First-principles data

According to r²SCAN, the (110) facet of La2ScZn in P4mm, No. 99 (slab thickness = 5.0 Å) has a work function φ of 3.01 eV.